DFT results

Task: estimate the r²SCAN result for an additional O atom in a-Ru₇₂B₂₈ (in one cell, at the most stable site, with nearby atoms B 1.40, B 1.44, Ru 2.03 Å away) (remark: a learned potential made the glass).
Answer: ν_min of the three O modes (host fixed) 223 1/cm, intermediate of the three vibrational eigenfrequencies of the O atom in a static host 616 1/cm and highest of the three O vibrational frequencies with host atoms fixed 808 1/cm

Q: What does rev-vdW-DF2 give for O absorbed interstitially just beneath the NiSi(111) surface with Ni/Si termination (axes b < a < c, the most weakly bound atom of an adsorbed layer of 10.4 O atoms/nm² (8 per cell), with the others left on the surface, most stable site 2.15 to 4.3 Å deep) (remark: the layer reconstructs the surface, and other reconstructions may be lower)?
A: The O local vibrational mode (LVM) frequency, lowest of three, host frozen is 257 1/cm, the O vib. freq. (fixed host, 2nd highest of 3 modes) is 522 1/cm and the highest of the three vibrational frequencies of O (host atoms fixed) is 656 1/cm.

Task: estimate the rev-vdW-DF2 result for the O in-diffusion saddle point at the (110)-oriented Ta surface (O areal density 1.6 nm⁻², path endpoints: lowest-energy subsurface sites ≤ 2.15 Å and 2.15–4.3 Å deep).
Answer: O vib. freq. (fixed host, lower of 2 modes ⊥ to path) 537 1/cm and O vibrational frequency (higher of two transverse modes, frozen lattice) 568 1/cm

Task: estimate the rev-vdW-DF2 result for subsurface interstitial O under the Ni-terminated δ-Ni2Si(100) surface (axes b < a < c, the most weakly bound atom of an adsorbed layer of 5.7 O atoms/nm² (3 per cell), with the others left on the surface, most stable site up to 2.15 Å deep).
Answer: O local vibrational mode (LVM) frequency, lowest of three, host frozen 251 1/cm, O vib. freq. (fixed host, 2nd highest of 3 modes) 454 1/cm and highest of the three vibrational frequencies of O (host atoms fixed) 712 1/cm

Task: estimate the rev-vdW-DF2 result for oxygen interstitial in the subsurface region of NbSi₂(10-12) (Si-terminated) (1.0 O nm⁻², minimum-energy site for 2.15 Å ≤ depth ≤ 4.3 Å).
Answer: O local vibrational mode (LVM) frequency, lowest of three, host frozen 259 1/cm, O vib. freq. (fixed host, 2nd highest of 3 modes) 304 1/cm and highest of the three vibrational frequencies of O (host atoms fixed) 610 1/cm

Task: estimate the rev-vdW-DF2 result for oxygen interstitial in the subsurface region of CoSi₂(111) (Si-terminated) (weakest-bound of 5 O_ads per cell (10.1 nm⁻²) taken to its lowest-energy O_sub site ≤ 2.58 Å deep, the rest remaining O_ads) (remark: the layer reconstructs the surface, and other reconstructions may be lower; metastable, as a structure with a displaced host atom lies over 1 eV lower).
Answer: O local vibrational mode (LVM) frequency, lowest of three, host frozen 212 1/cm, O vib. freq. (fixed host, 2nd highest of 3 modes) 503 1/cm and highest of the three vibrational frequencies of O (host atoms fixed) 777 1/cm

Q: What does r²SCAN give for an extra O atom in amorphous Ta50N32O18 (in one cell, at the most stable site, with nearby atoms Ta 2.04, Ta 2.14, Ta 2.15, Ta 2.28 Å away) (remark: a learned potential made the glass)?
A: The ν_min of the three O modes (host fixed) is 321 1/cm, the intermediate of the three vibrational eigenfrequencies of the O atom in a static host is 505 1/cm and the highest of the three O vibrational frequencies with host atoms fixed is 607 1/cm.

Q: What does rev-vdW-DF2 give for oxygen interstitial in the subsurface region of Mo₃Si(110) (Si-terminated) (1.5 O atoms/nm², lowest-energy site within 2.15 Å below the surface)?
A: The O local vibrational mode (LVM) frequency, lowest of three, host frozen is 338 1/cm, the O vib. freq. (fixed host, 2nd highest of 3 modes) is 372 1/cm and the highest of the three vibrational frequencies of O (host atoms fixed) is 710 1/cm.

Q: What does r²SCAN give for an additional O atom in a-Ti₃₅Si₂₂N₄₃ (in one cell, at the highest saddle of the easiest endless path, with nearby atoms Si 1.84, Si 1.85, Ti 2.09 Å away) (remark: a learned potential made the glass; no mode is imaginary here, as the unstable one also moves the host)?
A: The ν_min of the three O modes (host fixed) is 258 1/cm, the intermediate of the three vibrational eigenfrequencies of the O atom in a static host is 391 1/cm and the highest of the three O vibrational frequencies with host atoms fixed is 446 1/cm.

Q: What does r²SCAN give for an additional O atom in a-Ru₅₀Ta₅₀ (one cell, ground-state site, nearby Ta at 2.04, 2.10, 2.11 and 2.13 Å) (remark: a learned potential made the glass)?
A: The ν_min of the three O modes (host fixed) is 387 1/cm, the intermediate of the three vibrational eigenfrequencies of the O atom in a static host is 419 1/cm and the highest of the three O vibrational frequencies with host atoms fixed is 496 1/cm.

Task: estimate the r²SCAN result for an additional O atom in a-Ru₇₀Ta₃₀ (in one cell, at the most stable site, with nearby atoms Ta 2.05, Ta 2.08, Ru 2.11, Ta 2.27, Ru 2.35 Å away) (remark: a learned potential made the glass).
Answer: ν_min of the three O modes (host fixed) 167 1/cm, intermediate of the three vibrational eigenfrequencies of the O atom in a static host 404 1/cm and highest of the three O vibrational frequencies with host atoms fixed 547 1/cm

Task: estimate the rev-vdW-DF2 result for O absorbed interstitially just beneath the RhAl(110) surface with Al/Rh termination (weakest-bound of 8 O_ads per cell (10.6 nm⁻²) taken to its lowest-energy O_sub site ≤ 2.15 Å deep, the rest remaining O_ads) (remark: the layer reconstructs the surface, and other reconstructions may be lower; a whole plane shifted sideways, so it may depend on the slab's size; metastable, as a structure with another adatom moved lies lower).
Answer: O local vibrational mode (LVM) frequency, lowest of three, host frozen 285 1/cm, O vib. freq. (fixed host, 2nd highest of 3 modes) 428 1/cm and highest of the three vibrational frequencies of O (host atoms fixed) 556 1/cm

Task: estimate the rev-vdW-DF2 result for subsurface O_i in Pd(111) (1.7 O nm⁻², minimum-energy site for 2.15 Å ≤ depth ≤ 4.3 Å).
Answer: O local vibrational mode (LVM) frequency, lowest of three, host frozen 503 1/cm, O vib. freq. (fixed host, 2nd highest of 3 modes) 504 1/cm and highest of the three vibrational frequencies of O (host atoms fixed) 516 1/cm

Task: estimate the rev-vdW-DF2 result for the O in-diffusion saddle point for the Al termination of Al₃Ti(110) (most weakly bound O adatom at a coverage of 5.7 atoms/nm² (4 per cell), the rest remaining adsorbed, between its most stable surface site and its most stable subsurface site within 2.15 Å of the surface) (remark: the saddle leads to a state with another adatom moved).
Answer: O vib. freq. (fixed host, lower of 2 modes ⊥ to path) 376 1/cm and O vibrational frequency (higher of two transverse modes, frozen lattice) 595 1/cm

Q: What does rev-vdW-DF2 give for subsurface interstitial O under the Ru/Si-terminated CsCl-type RuSi(110) surface (4 O adatoms per cell (5.5 nm⁻²), the most weakly bound one moved to its preferred site between 2.15 and 4.3 Å deep while the rest remain adsorbed) (remark: the layer reconstructs the surface, and other reconstructions may be lower)?
A: The O local vibrational mode (LVM) frequency, lowest of three, host frozen is 420 1/cm, the O vib. freq. (fixed host, 2nd highest of 3 modes) is 518 1/cm and the highest of the three vibrational frequencies of O (host atoms fixed) is 551 1/cm.

Q: What does r²SCAN give for an extra O atom in amorphous Ti42Si8N50 (in one cell, at the most stable site, with nearby atoms Ti 1.97, Ti 2.01, Ti 2.14, Ti 2.20 Å away) (remark: a learned potential made the glass)?
A: The ν_min of the three O modes (host fixed) is 323 1/cm, the intermediate of the three vibrational eigenfrequencies of the O atom in a static host is 435 1/cm and the highest of the three O vibrational frequencies with host atoms fixed is 486 1/cm.